r²SCAN with semicore states predicts that an O atom (bonded to 2 In and 1 Ga at 1.82 to 2.22 Å) (the lower in coupling of 2 such) in low-density a-InGaZnO4 model with ρ = 4.75 g·cm⁻³ (no defects, quench #2) (remark: such values missed their lab check; a learned potential made the glass; the sign means little, as η is near 1) has a ¹⁷O C_Q of -3.47 MHz.